AgBa2O3 (No. 71); hybrid DFT (HSE06); maximum local magnetic moment: 0.26 μB; magnetization: 0.00 T